Calculated properties

mTASK gives Mo2WVS6Se2 in P1 a density of states within about 0.4 eV of the Fermi level of 0.293 states/eV per atom.
GFN1-xTB (tight binding) gives SnGeSi in C2/m ((100) in-plane biaxial strain of -0.8%) a lowest optical phonon at the zone centre (negative if imaginary) of 47.52 cm⁻¹.
r²SCAN gives Mg4SeTe3 in I-42m (+0.8% biaxial strain in the (001) plane) (remark: without LO-TO splitting) a top optical phonon of 290 cm-1.
PET-MAD-S 1.6 (machine-learned potential) predicts that ZnCaGe in P63/mmc has a volume of 22 Å³/atom.
HSE gives LiPd2Sn in Fm-3m a density of states within about 0.2 eV of the Fermi level of 0.322 states/eV per atom and a mean Fermi velocity of 10.76 10⁵ m/s.
HSEsol predicts that Ga4PAsSb2 in P3m1 (lattice parameters set to In4PAsSb2 values) has a calculated band gap of 0.0 eV.
r²SCAN predicts that Al4N3P in P-43m has a lowest optical phonon at the zone centre (negative if imaginary) of 254.8 cm⁻¹, a mean lattice thermal conductivity at 300 K of 70.29 W/(m K) and a mean lattice thermal conductivity at 300 K with a single isotope of each element of 70.30 W/(m K).
SevenNet-l3i5+D3(BJ) (machine-learned potential) gives In2ScYN4 in P4mm (biaxially strained by +2% in the (001) plane, cell otherwise fixed) a lowest optical phonon at the zone centre (negative if imaginary) of 99.31 cm⁻¹.
rev-vdW-DF2 gives SnPd4 in P2/m a calculated band gap of 0.0 eV.
HSE gives Rb2YScSe4 in P2/m a volume of 29 Å³/atom.
HSE06+D3(BJ) gives TiNI in P4/nmm a calculated smallest direct gap of 1.398 eV.
GGA-PBEsol gives PbTe3 in P4/mmm an energy of formation of -0.1 eV/atom.